Relaxed structures from a DFT study of interstitial H near the interface of HfO2 on GaN(0001)

They can include metastable forms and reference structures, such as a clean host or a free molecule. Learned potentials proposed many of the starting structures, and made any amorphous part.

A periodic cell (Ga75H5Hf36N75O73, charge +1), relaxed in r2SCAN:
264
Lattice="11.4785 0 0 -0.4415 11.47 0 0.3635 -0.1144 23.3649" pbc="T T T"
N 6.716 0.423 0.075
N 8.941 2.604 0.063
N 5.773 3.38 0.068
N 2.562 3.985 0.1
N 10.972 4.73 0.135
N 4.886 6.384 0.107
N 1.829 7.029 0.148
N 10.252 7.874 0.084
N 0.997 10.253 0.104
N 0.57 1.596 0.163
N 7.001 8.638 0.198
N 4.161 9.346 0.198
N 8.008 5.639 0.26
N 9.328 10.93 0.315
N 3.666 0.979 0.364
Ga 4.369 4.57 0.719
Ga 0.548 8.435 0.708
Ga 8.818 9.08 0.715
Ga 8.481 0.847 0.78
Ga 10.727 2.913 0.805
Ga 7.541 3.791 0.776
Ga 1.251 5.261 0.803
Ga 9.832 6.113 0.822
Ga 5.839 10.082 0.838
Ga 2.798 10.597 0.767
Ga 5.39 1.629 0.869
Ga 2.242 2.204 0.889
Ga 6.63 6.862 0.939
Ga 3.554 7.609 0.894
Ga -0.339 11.395 0.974
N 8.464 0.763 2.746
N 7.57 3.816 2.747
N 4.438 4.575 2.715
N 0.507 8.395 2.706
N 8.878 9.137 2.716
N 5.375 1.542 2.8
N 2.263 2.259 2.824
N 10.671 3.004 2.777
N 1.35 5.318 2.761
N 9.772 6.104 2.775
N 6.66 6.857 2.842
N 3.572 7.622 2.817
N 5.82 9.976 2.791
N 2.725 10.666 2.756
N -0.379 11.417 2.873
Ga 6.708 0.273 3.425
Ga 3.604 0.98 3.403
Ga 8.897 2.536 3.405
Ga 5.792 3.336 3.392
Ga 2.69 4.059 3.401
Ga 11.076 4.801 3.41
Ga 8.014 5.589 3.425
Ga 4.883 6.335 3.426
Ga 1.79 7.106 3.399
Ga 10.217 7.896 3.382
Ga 7.127 8.668 3.408
Ga 4.053 9.42 3.406
Ga 0.975 10.142 3.424
Ga 9.305 10.913 3.406
Ga 0.497 1.75 3.457
N 5.798 3.309 5.349
N 6.696 0.238 5.37
N 3.595 0.988 5.356
N 0.489 1.76 5.399
N 8.892 2.526 5.372
N 2.697 4.063 5.362
N 11.082 4.816 5.375
N 8.004 5.592 5.378
N 4.903 6.354 5.373
N 1.804 7.111 5.364
N 10.207 7.885 5.354
N 7.125 8.649 5.367
N 4.04 9.404 5.365
N 0.945 10.158 5.38
N 9.318 10.925 5.365
Ga 8.456 0.737 6.011
Ga 5.364 1.51 5.966
Ga 2.267 2.266 5.979
Ga 10.652 3.04 6.031
Ga 7.568 3.804 5.994
Ga 4.467 4.572 5.986
Ga 1.367 5.33 6.006
Ga 9.771 6.105 6.009
Ga 6.671 6.871 6.004
Ga 3.573 7.627 5.997
Ga 0.484 8.38 6.017
Ga 8.884 9.149 6.023
Ga 5.802 9.92 6.001
Ga 2.714 10.674 5.995
Ga 11.085 11.435 5.997
N 5.372 1.491 7.911
N 2.268 2.265 7.928
N 4.477 4.57 7.931
N 2.704 10.674 7.946
N 11.523 -0.019 7.957
N 8.456 0.721 7.969
N 10.661 3.043 8.011
N 7.576 3.797 7.952
N 1.367 5.329 7.979
N 9.762 6.101 7.977
N 6.665 6.875 7.97
N 3.567 7.623 7.963
N 0.472 8.378 7.981
N 8.882 9.153 7.988
N 5.793 9.911 7.957
Ga 3.606 0.998 8.534
Ga 5.793 3.273 8.525
Ga 2.717 4.044 8.539
Ga 6.681 0.218 8.584
Ga 0.522 1.746 8.597
Ga 8.883 2.5 8.581
Ga 11.078 4.845 8.635
Ga 7.988 5.596 8.583
Ga 4.896 6.352 8.589
Ga 1.807 7.117 8.604
Ga 7.115 8.66 8.637
Ga 4.031 9.406 8.59
Ga 0.928 10.178 8.563
Ga 9.339 10.926 8.643
Ga 10.182 7.877 8.652
N 6.687 0.208 10.541
N 3.626 1.004 10.465
N 5.798 3.252 10.454
N 2.752 4.03 10.481
N 7.956 5.588 10.541
N 0.92 10.188 10.502
N 0.554 1.757 10.585
N 8.882 2.477 10.561
N 4.869 6.349 10.559
N 1.786 7.11 10.596
N 10.168 7.87 10.622
N 7.101 8.679 10.601
N 4.014 9.413 10.554
N 9.358 10.931 10.617
N 11.079 4.856 10.654
Ga 7.534 3.777 11.029
Ga 2.358 2.266 11.125
Ga 10.662 3.027 11.07
Ga 4.516 4.523 11.114
Ga 1.446 5.268 11.119
Ga 0.454 8.439 11.121
Ga 2.689 10.714 11.079
Ga 8.428 0.669 11.185
Ga 5.378 1.495 11.155
Ga 6.647 6.895 11.153
Ga 3.557 7.648 11.18
Ga 5.755 9.947 11.246
Ga 11.563 -0.035 11.253
Ga 9.674 6.112 11.314
Ga 8.866 9.156 11.359
O 10.596 2.812 12.933
O 7.497 3.652 12.903
O 2.026 5.215 12.934
H 8.854 9.236 12.91
O 2.497 11.017 12.869
O 5.33 1.327 12.96
O 2.503 2.407 13.048
O 4.784 4.275 12.959
O 6.355 6.92 13.008
O 0.645 8.609 12.999
O 0.314 0.047 13.13
O 8.3 0.629 13.133
O 9.17 6.198 13.093
O 3.44 7.77 13.083
O 5.583 9.969 13.126
H 4.321 6.231 13.695
Hf 8.831 2.49 13.902
Hf 1.526 7.003 13.869
Hf 0.664 1.877 13.989
Hf 6.535 5.071 14.083
Hf 3.926 0.802 14.17
Hf 5.238 8.248 14.16
Hf 3.25 4.177 14.309
Hf 1.249 10.162 14.349
O 4.681 6.053 14.585
O 11.422 5.974 14.673
Hf 6.965 11.167 14.746
O 6.926 9.073 14.946
Hf 9.425 6.198 15.032
O 8.86 4.125 15.057
O 1.862 0.763 15.154
O 1.449 3.358 15.215
O 3.122 10.425 15.162
O 10.466 1.843 15.364
O 2.424 5.836 15.388
O 3.953 2.511 15.466
O 1.527 8.234 15.459
O 5.577 0.426 15.555
O 7.792 1.715 15.567
O 7.407 6.356 15.569
O 6.021 4.105 15.734
O -0.124 10.114 15.817
O 8.603 10.751 15.923
O 4.373 8.398 16.083
O 9.698 7.934 16.25
Hf 0.69 4.932 16.329
Hf 10.782 0.171 16.694
Hf 5.985 2.244 16.73
Hf 7.861 8.844 16.686
O 9.979 5.235 16.841
Hf 9.344 3.112 16.919
Hf 3.013 7.141 16.92
Hf 4.217 10.413 16.868
Hf 2.519 2.216 17.085
O 6.276 10.209 17.099
O 4.66 5.845 17.241
Hf 0.021 8.57 17.223
O 2.419 4.334 17.367
Hf 6.675 5.481 17.419
O 0.737 6.582 17.484
O 0.863 1.19 17.585
O 7.513 3.466 17.591
O 11.379 3.586 17.61
O 3.564 0.518 17.72
O 2.082 8.916 17.825
O 6.884 7.525 17.913
O 9.809 1.424 18.041
O 4.433 2.848 18.102
O 10.661 10.204 18.212
O 6.123 0.922 18.342
O 8.216 9.579 18.669
Hf 3.817 4.773 18.79
O 8.426 5.831 18.793
O 4.465 9.812 18.829
Hf 10.393 5.623 18.853
O 3.094 6.749 18.983
O 10.509 7.657 19.099
Hf 11.518 2.267 19.213
O 5.858 4.893 19.242
Hf 6.401 10.582 19.163
O 2.131 2.713 19.322
Hf 4.324 1.152 19.647
O 10.044 3.721 19.626
Hf 7.899 7.593 19.737
Hf 2.879 8.902 19.686
Hf 9.661 10.487 19.962
O 11.411 0.574 20.338
O 2.384 10.705 20.35
O 8.367 0.176 20.431
O 6.451 8.939 20.453
O 5.721 0.063 20.735
O 5.546 2.514 20.686
O 1.388 5.136 20.719
O 1.386 7.893 20.84
O 3.908 4.712 20.946
O 10.06 5.909 21.044
O 9.063 8.736 20.984
O 4.021 7.886 21.089
Hf 6.139 4.423 21.161
O 6.895 6.466 21.181
O 11.19 9.857 21.228
O 2.962 1.49 21.326
O 11.664 2.889 21.279
O 7.92 3.431 21.26
Hf 10.869 7.828 21.291
Hf 2.136 3.353 21.434
Hf 7.098 1.352 21.501
Hf 2.648 6.443 21.471
Hf 1.471 -0.076 21.614
Hf 9.971 3.937 21.67
Hf 5.777 8.037 22.073
H 8.263 5.766 22.635
H 3.988 0.966 22.711
H 9.793 10.828 22.668

A periodic cell (Ga75H5Hf36N75O73, charge +1), relaxed in r2SCAN:
264
Lattice="11.4785 0 0 -0.4415 11.47 0 0.3635 -0.1144 23.3649" pbc="T T T"
N 6.721 0.424 0.069
N 8.945 2.606 0.064
N 5.773 3.393 0.07
N 2.562 3.983 0.109
N 10.975 4.73 0.13
N 4.89 6.383 0.11
N 1.835 7.03 0.134
N 10.256 7.876 0.085
N 1.001 10.257 0.1
N 0.575 1.596 0.157
N 7.005 8.638 0.2
N 4.166 9.349 0.201
N 8.012 5.641 0.26
N 9.332 10.931 0.312
N 3.669 0.983 0.357
Ga 4.364 4.576 0.726
Ga 0.556 8.435 0.701
Ga 8.822 9.081 0.715
Ga 8.486 0.849 0.778
Ga 10.73 2.915 0.802
Ga 7.547 3.793 0.776
Ga 1.254 5.268 0.797
Ga 9.836 6.114 0.819
Ga 5.842 10.083 0.837
Ga 2.801 10.599 0.761
Ga 5.395 1.634 0.858
Ga 2.245 2.205 0.892
Ga 6.634 6.862 0.941
Ga 3.553 7.61 0.887
Ga -0.336 11.394 0.971
N 8.466 0.765 2.743
N 7.572 3.818 2.746
N 4.438 4.578 2.719
N 0.508 8.398 2.701
N 8.881 9.139 2.715
N 5.377 1.545 2.792
N 2.263 2.26 2.826
N 10.673 3.006 2.773
N 1.35 5.322 2.758
N 9.774 6.106 2.772
N 6.661 6.859 2.844
N 3.573 7.625 2.812
N 5.823 9.979 2.789
N 2.725 10.67 2.751
N -0.378 11.419 2.869
Ga 6.71 0.276 3.42
Ga 3.606 0.981 3.397
Ga 8.899 2.537 3.402
Ga 5.793 3.338 3.389
Ga 2.688 4.063 3.399
Ga 11.076 4.803 3.405
Ga 8.018 5.592 3.422
Ga 4.883 6.339 3.425
Ga 1.79 7.11 3.393
Ga 10.22 7.899 3.379
Ga 7.129 8.671 3.405
Ga 4.054 9.423 3.399
Ga 0.976 10.144 3.42
Ga 9.306 10.915 3.406
Ga 0.496 1.751 3.455
N 3.594 0.99 5.349
N 5.798 3.311 5.347
N 6.697 0.24 5.364
N 0.484 1.761 5.396
N 8.894 2.526 5.368
N 2.694 4.067 5.36
N 11.078 4.817 5.371
N 8.006 5.595 5.374
N 4.902 6.358 5.373
N 1.801 7.117 5.358
N 10.206 7.888 5.353
N 7.126 8.653 5.364
N 4.04 9.409 5.357
N 0.943 10.161 5.378
N 9.317 10.927 5.365
Ga 8.455 0.739 6.013
Ga 5.364 1.508 5.958
Ga 2.263 2.265 5.968
Ga 10.65 3.043 6.033
Ga 7.572 3.806 5.984
Ga 4.465 4.574 5.98
Ga 1.361 5.337 5.996
Ga 9.771 6.108 6.009
Ga 6.676 6.875 5.996
Ga 3.568 7.634 5.987
Ga 0.481 8.384 6.017
Ga 8.884 9.152 6.024
Ga 5.802 9.922 5.997
Ga 2.712 10.676 5.99
Ga 11.083 11.438 5.998
N 5.37 1.485 7.902
N 2.259 2.262 7.914
N 7.58 3.798 7.939
N 4.472 4.572 7.932
N 2.7 10.676 7.941
N 11.519 -0.016 7.957
N 8.453 0.723 7.973
N 10.656 3.048 8.014
N 1.355 5.339 7.966
N 9.762 6.104 7.978
N 6.673 6.879 7.96
N 3.558 7.635 7.952
N 0.467 8.383 7.983
N 8.881 9.157 7.99
N 5.792 9.912 7.951
Ga 3.6 1 8.525
Ga 5.805 3.264 8.494
Ga 2.691 4.044 8.505
Ga 6.678 0.213 8.589
Ga 0.516 1.75 8.599
Ga 8.879 2.502 8.589
Ga 11.075 4.849 8.644
Ga 7.99 5.593 8.581
Ga 4.897 6.375 8.553
Ga 1.802 7.121 8.601
Ga 7.114 8.665 8.638
Ga 4.03 9.416 8.589
Ga 0.925 10.182 8.565
Ga 9.337 10.929 8.649
Ga 10.178 7.879 8.658
N 5.804 3.244 10.425
N 2.716 4.029 10.444
N 6.679 0.2 10.546
N 3.617 1.009 10.452
N 7.961 5.578 10.537
N 4.869 6.371 10.523
N 0.916 10.194 10.506
N 0.545 1.764 10.586
N 8.87 2.48 10.57
N 1.782 7.113 10.595
N 10.163 7.87 10.631
N 7.098 8.679 10.599
N 4.015 9.422 10.552
N 9.355 10.935 10.623
N 11.079 4.859 10.669
Ga 4.493 4.526 10.914
Ga 5.369 1.491 11.138
Ga 2.352 2.268 11.127
Ga 10.65 3.029 11.085
Ga 7.523 3.78 11.058
Ga 1.446 5.276 11.143
Ga 6.657 6.888 11.136
Ga 0.45 8.444 11.125
Ga 2.687 10.72 11.08
Ga 8.418 0.669 11.193
Ga 3.552 7.661 11.165
Ga 11.56 -0.025 11.259
Ga 9.669 6.111 11.328
Ga 5.753 9.939 11.286
Ga 8.858 9.159 11.362
O 4.751 4.436 12.806
O 5.303 1.409 12.947
O 10.576 2.81 12.945
O 7.473 3.649 12.932
H 8.841 9.242 12.914
O 2.507 11.037 12.868
O 2.512 2.425 13.031
O 2.067 5.248 12.95
H 4.702 5.408 13.024
O 6.416 6.862 12.982
O 0.643 8.623 13.001
O 0.329 0.079 13.136
O 8.272 0.619 13.134
O 9.166 6.183 13.116
O 3.424 7.822 13.067
O 5.612 9.933 13.155
Hf 8.806 2.465 13.927
Hf 1.574 7.044 13.874
Hf 0.688 1.922 13.978
Hf 3.926 0.828 14.17
Hf 6.697 5.131 14.204
Hf 5.172 8.036 14.178
Hf 1.242 10.19 14.343
Hf 3.293 4.284 14.4
O 4.792 5.966 14.585
O 11.467 5.97 14.666
Hf 6.911 11.058 14.7
Hf 9.506 6.22 15.047
O 6.865 8.977 14.952
O 8.823 4.154 15.058
O 1.894 0.824 15.156
O 1.484 3.421 15.18
O 3.091 10.44 15.173
O 10.465 1.865 15.369
O 2.457 5.896 15.41
O 5.576 0.409 15.539
O 3.984 2.55 15.458
O 1.481 8.263 15.472
O 7.795 1.709 15.586
O 7.49 6.402 15.653
O 6.086 4.098 15.795
O -0.114 10.167 15.817
O 8.58 10.691 15.882
O 4.326 8.357 16.091
O 9.736 7.949 16.246
Hf 0.712 4.937 16.34
Hf 10.72 0.17 16.681
Hf 6.026 2.223 16.733
Hf 7.836 8.776 16.664
O 10.018 5.239 16.838
Hf 4.208 10.38 16.849
Hf 9.353 3.124 16.925
Hf 3.007 7.116 17.002
Hf 2.526 2.184 17.074
O 6.269 10.176 17.076
Hf 0.04 8.598 17.208
O 2.455 4.33 17.335
O 4.66 5.836 17.303
Hf 6.678 5.46 17.479
O 0.764 6.59 17.494
O 0.853 1.181 17.564
O 7.542 3.447 17.641
O 11.404 3.578 17.595
O 3.571 0.5 17.715
O 2.1 8.908 17.852
O 9.801 1.432 18.041
O 6.854 7.513 17.954
O 4.44 2.815 18.117
O 10.658 10.213 18.198
O 6.146 0.906 18.346
O 8.221 9.556 18.654
Hf 3.824 4.716 18.812
O 8.446 5.837 18.783
O 4.47 9.806 18.825
Hf 10.415 5.639 18.86
O 3.084 6.711 19.058
O 10.528 7.667 19.105
Hf 6.411 10.557 19.142
Hf 11.527 2.264 19.2
O 2.118 2.746 19.312
O 5.862 4.854 19.275
Hf 4.344 1.125 19.648
O 10.063 3.734 19.613
Hf 7.907 7.589 19.749
Hf 2.887 8.922 19.716
Hf 9.669 10.476 19.95
O 11.42 0.568 20.321
O 8.381 0.159 20.416
O 2.4 10.726 20.356
O 6.462 8.936 20.46
O 5.736 0.039 20.73
O 5.555 2.491 20.703
O 1.358 5.136 20.739
O 1.389 7.908 20.845
O 3.895 4.686 20.962
O 10.054 5.916 21.04
O 9.07 8.738 20.989
O 4.025 7.906 21.107
Hf 6.145 4.398 21.202
O 6.896 6.454 21.184
O 11.196 9.862 21.228
O 2.961 1.503 21.312
O 11.654 2.87 21.278
O 7.93 3.421 21.261
Hf 10.877 7.832 21.295
Hf 2.123 3.352 21.448
Hf 2.652 6.437 21.439
Hf 7.115 1.326 21.487
Hf 1.467 -0.062 21.613
Hf 9.978 3.938 21.661
Hf 5.784 8.032 22.076
H 8.267 5.769 22.635
H 3.988 0.974 22.705
H 9.793 10.826 22.665

A periodic cell (Ga75H5Hf36N75O73, net moment 1 μB), relaxed in r2SCAN:
264
Lattice="11.4785 0 0 -0.4415 11.47 0 0.3635 -0.1144 23.3649" pbc="T T T"
N 6.722 0.417 0.078
N 8.953 2.6 0.075
N 5.781 3.371 0.077
N 2.569 3.972 0.107
N 10.983 4.722 0.141
N 4.897 6.374 0.108
N 1.837 7.023 0.126
N 10.253 7.871 0.093
N 1 10.25 0.105
N 0.573 1.585 0.176
N 7.002 8.633 0.199
N 4.168 9.343 0.206
N 8.015 5.633 0.263
N 9.333 10.925 0.321
N 3.673 0.973 0.364
Ga 4.374 4.564 0.715
Ga 0.56 8.427 0.696
Ga 8.819 9.076 0.716
Ga 8.487 0.843 0.779
Ga 10.737 2.909 0.812
Ga 7.55 3.784 0.775
Ga 1.266 5.261 0.793
Ga 9.841 6.106 0.82
Ga 5.843 10.075 0.836
Ga 2.802 10.591 0.761
Ga 5.397 1.621 0.87
Ga 2.25 2.197 0.891
Ga 6.634 6.857 0.935
Ga 3.558 7.601 0.877
Ga -0.333 11.383 0.983
N 8.474 0.76 2.747
N 7.582 3.812 2.748
N 4.449 4.571 2.715
N 0.519 8.391 2.7
N 8.889 9.134 2.717
N 5.385 1.537 2.802
N 2.274 2.254 2.827
N 10.684 3 2.784
N 1.363 5.316 2.756
N 9.784 6.1 2.774
N 6.671 6.854 2.841
N 3.583 7.618 2.808
N 5.831 9.974 2.791
N 2.735 10.664 2.755
N -0.369 11.412 2.88
Ga 6.719 0.27 3.426
Ga 3.615 0.976 3.405
Ga 8.908 2.533 3.406
Ga 5.803 3.332 3.39
Ga 2.701 4.056 3.398
Ga 11.091 4.799 3.407
Ga 8.027 5.585 3.421
Ga 4.893 6.332 3.421
Ga 1.802 7.103 3.393
Ga 10.231 7.894 3.377
Ga 7.137 8.665 3.404
Ga 4.063 9.416 3.398
Ga 0.988 10.136 3.423
Ga 9.314 10.91 3.408
Ga 0.51 1.746 3.461
N 5.814 3.307 5.345
N 6.71 0.237 5.37
N 3.61 0.988 5.358
N 0.506 1.759 5.402
N 8.907 2.525 5.372
N 2.711 4.062 5.358
N 11.1 4.815 5.373
N 8.023 5.589 5.372
N 4.919 6.353 5.369
N 1.819 7.109 5.358
N 10.224 7.885 5.35
N 7.141 8.65 5.361
N 4.055 9.404 5.357
N 0.962 10.157 5.379
N 9.333 10.926 5.364
Ga 8.47 0.736 6.014
Ga 5.38 1.51 5.971
Ga 2.284 2.267 5.984
Ga 10.667 3.04 6.032
Ga 7.582 3.803 5.994
Ga 4.482 4.568 5.982
Ga 1.384 5.33 6.007
Ga 9.789 6.104 6.006
Ga 6.692 6.871 5.992
Ga 3.587 7.628 5.99
Ga 0.502 8.379 6.017
Ga 8.901 9.149 6.02
Ga 5.816 9.918 5.999
Ga 2.731 10.673 5.998
Ga 11.102 11.434 5.998
N 5.391 1.495 7.913
N 2.288 2.269 7.931
N 7.591 3.798 7.948
N 4.495 4.567 7.925
N 2.726 10.675 7.948
N 11.545 -0.017 7.953
N 8.474 0.722 7.968
N 10.677 3.045 8.006
N 1.388 5.331 7.976
N 9.786 6.102 7.971
N 6.697 6.878 7.95
N 3.584 7.626 7.952
N 0.495 8.381 7.978
N 8.903 9.157 7.979
N 5.81 9.91 7.951
Ga 3.627 1 8.544
Ga 5.812 3.276 8.539
Ga 6.696 0.216 8.588
Ga 0.54 1.75 8.599
Ga 8.898 2.503 8.584
Ga 2.737 4.049 8.551
Ga 11.101 4.845 8.638
Ga 8.013 5.595 8.58
Ga 4.924 6.356 8.553
Ga 1.828 7.118 8.61
Ga 10.204 7.881 8.647
Ga 7.137 8.663 8.633
Ga 4.051 9.404 8.598
Ga 0.949 10.181 8.568
Ga 9.361 10.928 8.642
N 6.701 0.203 10.535
N 3.649 1.007 10.471
N 5.814 3.261 10.467
N 2.771 4.04 10.491
N 7.996 5.587 10.531
N 4.938 6.37 10.5
N 0.942 10.196 10.505
N 0.572 1.765 10.577
N 8.895 2.482 10.556
N 11.105 4.854 10.649
N 1.804 7.114 10.598
N 10.192 7.88 10.608
N 7.132 8.686 10.589
N 4.035 9.405 10.557
N 9.385 10.936 10.608
Ga 2.377 2.269 11.137
Ga 10.675 3.027 11.078
Ga 7.553 3.787 11.052
Ga 4.533 4.548 11.135
Ga 1.463 5.274 11.143
Ga 6.697 6.901 11.142
Ga 0.473 8.447 11.126
Ga 2.715 10.712 11.09
Ga 8.445 0.668 11.171
Ga 5.401 1.496 11.174
Ga 3.58 7.638 11.202
Ga 11.586 -0.021 11.259
Ga 9.711 6.12 11.304
Ga 5.776 9.938 11.27
Ga 8.89 9.163 11.353
H 3.717 5.978 12.278
O 10.591 2.801 12.931
O 7.512 3.678 12.92
H 8.86 9.249 12.904
O 2.492 11.034 12.869
O 5.374 1.256 12.976
O 2.503 2.394 13.037
O 4.812 4.144 12.974
O 1.959 5.223 12.988
O 6.386 6.884 12.979
O 0.602 8.627 13.004
O 0.324 0.082 13.132
O 8.305 0.608 13.095
O 9.248 6.241 13.077
O 3.353 7.94 13.113
O 5.636 9.919 13.129
Hf 8.807 2.469 13.905
Hf 1.511 7.049 13.904
Hf 0.687 1.93 13.993
Hf 6.428 5.086 14.093
Hf 3.913 0.823 14.175
Hf 5.131 8.041 14.188
Hf 1.222 10.197 14.341
Hf 3.329 4.317 14.351
O 4.678 6.021 14.589
Hf 6.869 11.089 14.625
O 11.419 6 14.711
Hf 9.411 6.187 15.018
O 6.803 9.009 14.98
O 8.943 4.103 15.06
O 1.868 0.802 15.159
O 1.473 3.402 15.222
O 3.077 10.445 15.172
O 10.452 1.839 15.369
O 2.406 5.91 15.431
O 7.735 1.706 15.512
O 3.967 2.534 15.464
O 1.437 8.276 15.491
O 5.556 0.387 15.556
O 7.412 6.321 15.571
O 6.023 4.095 15.789
O 11.316 10.16 15.801
O 8.535 10.732 15.868
O 4.29 8.372 16.117
O 9.681 7.943 16.235
Hf 0.685 4.952 16.338
Hf 10.704 0.179 16.677
Hf 6.003 2.221 16.709
Hf 7.825 8.852 16.659
Hf 9.362 3.139 16.911
O 9.969 5.26 16.865
Hf 4.184 10.385 16.863
Hf 2.978 7.125 17.005
Hf 2.511 2.214 17.056
O 6.228 10.169 17.14
Hf -0.014 8.589 17.184
O 4.652 5.86 17.306
O 2.421 4.355 17.375
Hf 6.678 5.462 17.425
O 0.71 6.595 17.531
O 0.835 1.199 17.555
O 7.534 3.446 17.593
O 11.378 3.602 17.617
O 3.548 0.516 17.71
O 6.899 7.506 17.909
O 2.059 8.908 17.861
O 9.792 1.432 18.046
O 4.422 2.832 18.107
O 10.64 10.206 18.2
O 6.119 0.927 18.357
O 8.202 9.586 18.665
Hf 3.826 4.735 18.802
O 8.413 5.796 18.823
Hf 10.389 5.623 18.866
O 4.425 9.84 18.855
O 3.073 6.727 19.07
O 10.402 7.657 19.122
Hf 11.521 2.26 19.2
Hf 6.381 10.574 19.165
O 2.128 2.706 19.322
O 5.865 4.854 19.252
Hf 4.319 1.151 19.627
O 10.059 3.718 19.639
Hf 7.925 7.594 19.71
Hf 2.85 8.935 19.715
Hf 9.644 10.486 19.956
O 11.395 0.572 20.327
O 8.358 0.175 20.434
O 6.444 8.924 20.436
O 2.345 10.731 20.352
O 5.706 0.061 20.747
O 5.538 2.512 20.696
O 1.36 5.119 20.714
O 1.343 7.897 20.834
O 3.898 4.707 20.957
O 9.036 8.758 21.011
O 10.062 5.902 21.073
O 3.998 7.927 21.124
Hf 6.152 4.417 21.164
O 6.898 6.464 21.172
O 11.172 9.868 21.241
O 2.957 1.492 21.339
O 11.67 2.862 21.292
O 7.926 3.421 21.27
Hf 10.836 7.838 21.3
Hf 2.136 3.348 21.435
Hf 2.631 6.442 21.413
Hf 7.086 1.342 21.497
Hf 1.442 -0.051 21.621
Hf 9.983 3.927 21.673
Hf 5.783 8.026 22.053
H 8.276 5.758 22.637
H 3.991 0.963 22.711
H 9.799 10.814 22.674
